First-principles data

## magnesium metasilicate post-perovskite (Cmcm, orthorhombic), -1% uniaxial deformation along [010]
PBEsol results
strain energy: 0.981 meV atom⁻¹
applied uniaxial stress (σ > 0 for tension): -3.847 GPa